Relaxed structures from a DFT study of the gas-phase protolysis Sn(OH)2Cl2 + H2O → Sn(OH)3Cl + HCl

They can include metastable forms and fragments. Learned potentials proposed many of the starting structures.

The reactants' complex (2 Cl, 4 H, 3 O and 1 Sn atoms, singlet), relaxed in ωB97X-D3(BJ):
10
pbc="F F F"
Sn 0.101 0.351 0.551
Cl 0.483 2.568 1.174
Cl 0.114 -0.76 2.549
O 1.648 0.056 -0.603
H 2.265 0.797 -0.577
O -1.642 0.537 -0.31
H -2.013 1.419 -0.184
O -0.292 -1.7 -0.484
H 0.436 -1.748 -1.125
H -1.101 -1.521 -0.99
